First-principles data

| crystal | symmetry | functional | theoretical VBM–CBM gap [eV] |
|---|---|---|---|
| HoLiO2 | R-3m, No. 166 | HSE06 | 5.61 |